Calculated properties

| formula | system | theory | remark | result |
|---|---|---|---|---|
| amorphous InGaZnO_x (In/Ga/Zn molar ratio 2/1/1) | Zn atom (bonded to 5 O; 2.62 Å from the defect) at an O vacancy holding one H (charge -1; as H on metal; the missing O was bonded to 1 In, 1 Ga and 1 Zn; nearest metals In at 2.2 Å, In at 2.6 Å, Ga at 3.3 Å, Zn at 3.6 Å and Ga at 3.8 Å) | DFT (r2SCAN) | not checked against measurements; a learned potential made the glass; it may ionize in a larger cell; metals trap two of the electrons, and in HSE06 such forms are almost never as stable as charge +1; includes a lasting rearrangement of the glass; without the cell's charged background, about 0.2 eV higher per unit of positive charge; with the core hole its sign may differ | Zn 1s XPS binding energy shift (initial-state approximation) referenced to the mean of all Zn sites in the defect-free film -0.14 eV; initial-state Zn 1s core-level shift (CLS) from the same atom's binding energy in the pristine structure 0.15 eV |
| gas-phase dissociative electron attachment e⁻ + ZrF(NMe2) → ZrF⁻ + NMe2 | - | PBE0-D3(BJ)//ωB97X-D3(BJ) | not checked against measurements; a ground state's spin is unsure | reaction threshold energy from thermochemistry at 0 K 3.00 eV |
| single gas-phase pair of neutral Fe and Pd atoms | energies in the center-of-mass system, collision at zero impact parameter, lowest state found | scalar-relativistic Hartree-Fock | not checked against measurements | closest-approach distance at 1 eV 1.985 angstrom; closest-approach distance at 3 eV 1.821 angstrom; closest-approach distance at 10 eV 1.585 angstrom; closest-approach distance at 30 eV 1.333 angstrom; closest-approach distance at 100 eV 1.042 angstrom; closest-approach distance at 300 eV 0.812 angstrom |
| gaseous PhCN | name: benzonitrile | binary-encounter-Bethe (BEB) theory on Hartree-Fock orbitals with an ωB97M-V threshold | not checked against measurements | total cross section for ionization by electron impact at 10 eV 0.0402 Å²; total cross section for ionization by electron impact at 12 eV 0.626 Å²; total cross section for ionization by electron impact at 15 eV 1.76 Å²; total cross section for ionization by electron impact at 20 eV 4.57 Å²; total cross section for ionization by electron impact at 30 eV 9.13 Å²; total cross section for ionization by electron impact at 50 eV 13.3 Å² |
| NiAs-type RhTe | (0001) surface orientation, [11-20] transport direction, no grain boundaries, purely diffuse surface scattering | r2SCAN + a Boltzmann size-effect model | not checked against measurements; its bulk resistivity comes from a calculation that missed its lab check | ρ(295 K) of a square wire, w = h = 5 nm 57.2 μΩ·cm; ρ(295 K) of a square wire, w = h = 10 nm 41.7 μΩ·cm; ρ(295 K) of a square wire, w = h = 20 nm 34.4 μΩ·cm |
| gas-phase dissociative ionization e⁻ + Ge(NMe2)2 → Ge(NMe2) + NMe2⁺ + 2 e⁻ | - | r2SCAN-D4//ωB97X-D3(BJ) | not checked against measurements; a ground state's spin is unsure; the ion is taken intact, though it has a lower isomer | reaction threshold energy from thermochemistry at 0 K 11.30 eV |
| slab model of the orthorhombic Pca21 HfO<sub>2</sub> (111) surface (free-standing, 8 cation layers) | bare slab, polar direction along c | one-shot HSE06 on r2SCAN+rVV10 orbitals and geometries | not checked against measurements; includes the effect of the field from its faces' net charge | slab energy in excess of the bulk crystal divided by the total area of both surfaces 1.454 J/m^2; E − E(bulk monoclinic P21/c) 326.6 meV per cation |
| aqueous-phase Si–O bond scission in the SiO<sub>2</sub> cluster model Si(OH)<sub>3</sub>-OSi(OH)<sub>3</sub> by HF in the presence of H<sub>3</sub>PO<sub>4</sub> | 3 more waters included explicitly, 1 mol dm⁻³ etchant with its components already associated, proceeds associatively | r2SCAN-D4/SMD//B3LYP-D4 | this method missed its lab check; the change with temperature is unreliable | log10 of the per-bond transition state theory rate in s⁻¹ at 80 °C with 1 M preformed etchant complex 3.9; log10 of the per-bond transition state theory rate in s⁻¹ at 160 °C with 1 M preformed etchant complex 3.2 |
| CH<sub>3</sub>CH* dissociation into CH<sub>3</sub>* and CH* on Pt(111) | - | optB88-vdW//rev-vdW-DF2 | the same calculation in rev-vdW-DF2 missed its lab check | activation barrier relative to the adsorbed reactant 1.24 eV |
| the gas-phase reaction BiH2Ph → BiH2 + Ph | - | a collision-limit estimate on ωB97M-V//PBE0-D3(BJ) | not checked against measurements | upper bound on log10(k∞/s⁻¹) at 200 °C -8.7; upper bound on log10(k∞/s⁻¹) at 300 °C -4.1; upper bound on log10(k∞/s⁻¹) at 400 °C -0.8 |
| gas-phase reaction Ru(EtCp)(dmpd) + C6H5OH → Ru(OC6H5)(dmpd) + EtCpH | second reactant: a molecular model of a phenolic hydroxyl; surface modeled: an oxidised carbon mask, or a resist; EtCpH: 1-ethylcyclopentadiene, dmpd: 2,4-dimethylpentadienyl | ωB97X-D3(BJ) | - | molar reaction entropy Δ<sub>r</sub>S at T = 298 K and p = 1 bar 28.7 J/(mol K); ΔZPE of reaction -5.2 kJ/mol |
| gas-phase reaction Mo(NtBu)2Et2 → Mo(NtBu)2HEt + C2H4 | - | r2SCAN-D4//PBE0-D3(BJ) | not checked against measurements | reaction enthalpy at 298 K 118.4 kJ/mol |